{"compound": "amorphous InGaZnO4 quenched at 3 K/ps", "system": "O atom (bonded to 2 In and 1 Ga; 3.36 Å from the defect) at an O vacancy (charge 0; the missing O was bonded to 2 Ga and 1 Zn; nearest metals Ga at 1.4 Å, Zn at 1.4 Å, Ga at 2.1 Å, Zn at 3.5 Å and Zn at 3.6 Å)", "method": "LAK on r2SCAN geometries", "remark": "such values missed their lab check; a learned potential made the glass", "¹⁷O NMR quadrupolar coupling parameter C_Q [MHz]": 3.42}